Calculated properties

Calculations on diffusion of the pair of substitutional Al and a vacancy on Si sites along the (114)[1-10] symmetric tilt grain boundary in C11b WSi2 with DFT-PBEsol (remark: not checked against measurements) yield an energy change on moving the defect from bulk WSi2 to the boundary (negative if energetically favourable) of -2.08 eV.